TiNi2Al (P4/mmm, tetragonal) by PBEsol => in-plane ρλ product 9.533 10⁻¹⁶ Ω m², (ρλ)_c 6.999 10⁻¹⁶ Ω m²
CuHg2GaSe4 (I-4, tetragonal) by HISS+SOC => computed minimum direct band gap 0.849 eV, hole effective mass (harmonic mean over directions) 0.183 mₑ